Calculated properties

Q: What does r2SCAN give for RbZn₂Sb₂ (Pnma)?
A: The bulk modulus B is 39 GPa.

Q: What does r2SCAN give for LaPb₃O (P4/nmm)?
A: The bulk modulus B is 47 GPa.

Q: What does r2SCAN give for Sc4BiS2 (Cmcm)?
A: The bulk modulus B is 88 GPa.

Q: What does r2SCAN give for RbBa₄Zr₄N₈F (I4/mmm)?
A: The bulk modulus B is 88 GPa.

Task: estimate the r2SCAN result for YThO₂N (P3m1).
Answer: bulk modulus B 143 GPa

Q: What does r2SCAN+U give for CrSnRuO₆ (P4₂nm)?
A: The bulk modulus B is 220 GPa.

Task: estimate the r2SCAN result for ThOs2 (P63/mmc).
Answer: bulk modulus B 217 GPa

Task: estimate the r2SCAN+U result for Au₄WO₅ (I4̄).
Answer: bulk modulus B 18 GPa

Task: estimate the LDA result for Ru₂GaP (P2₁).
Answer: bulk modulus B 210 GPa

Task: estimate the r2SCAN result for Be6B2S (Immm).
Answer: bulk modulus B 125 GPa

Q: What does PBEsol give for Ni₃CdZn₂Al₁₂ (P4/mmm)?
A: The bulk modulus B is 92 GPa.

Task: estimate the r2SCAN+D4 result for Li₂CuGaF₆ (Pnnm).
Answer: bulk modulus B 70 GPa

Task: estimate the r2SCAN result for BeSiS₃ (Pmna).
Answer: bulk modulus B 46 GPa

Task: estimate the r2SCAN+rVV10 result for NaAlSn5 (P21).
Answer: bulk modulus B 42 GPa

Task: estimate the PBEsol result for Nb₂Zn₃Al₃ (Pmmm).
Answer: bulk modulus B 136 GPa

Task: estimate the r2SCAN result for anatase-type SnO₂.
Answer: bulk modulus B 166 GPa
In experiments on SnO2 (rutile, P42/mnm), the bulk modulus is 212.3 GPa.

Q: What does r2SCAN give for Ac2Te3S2 (Cmcm)?
A: The bulk modulus B is 41 GPa.

Task: estimate the r2SCAN result for delafossite CuInO₂.
Answer: bulk modulus B 141 GPa

Q: What does r2SCAN give for ordered Hf₀.₂₅Ti₀.₇₅N (Pm3̄m)?
A: The bulk modulus B is 287 GPa.

Task: estimate the r2SCAN result for Rb₂Y₂Al₂OS₆ (P3̄1m).
Answer: bulk modulus B 65 GPa

Task: estimate the r2SCAN result for CoBe6 (R-3).
Answer: bulk modulus B 140 GPa

Q: What does r2SCAN+rVV10 give for ZnBeTe2 (I-42d)?
A: The bulk modulus B is 57 GPa.

Task: estimate the r2SCAN result for Lu₄Ti₃O₁₂ (P1̄).
Answer: bulk modulus B 193 GPa

Task: estimate the r2SCAN+U+rVV10 result for CuBeF4 (P21/c).
Answer: bulk modulus B 47 GPa

Q: What does r2SCAN+rVV10 give for KSi₃As₃ (Pmn2₁)?
A: The bulk modulus B is 31 GPa.

Q: What does r2SCAN give for Ag2CdGeTe4 (I-42m)?
A: The bulk modulus B is 43 GPa.

Q: What does r2SCAN+rVV10 give for SrSnN₂ (R3̄m)?
A: The bulk modulus B is 146 GPa.

Task: estimate the r2SCAN result for BaSnO₂ (P2₁/c).
Answer: bulk modulus B 52 GPa

Task: estimate the r2SCAN+rVV10 result for ordered Na₂In₀.₅Ga₁.₅BiSb₇ (Pm).
Answer: bulk modulus B 26 GPa

Task: estimate the r2SCAN result for AgCu₂TaSe₄ (P4̄2m).
Answer: bulk modulus B 31 GPa

Q: What does r2SCAN give for RhTaO₄ (I4₁md)?
A: The bulk modulus B is 250 GPa.

Q: What does r2SCAN+rVV10 give for NaSiB6 (Imma)?
A: The bulk modulus B is 156 GPa.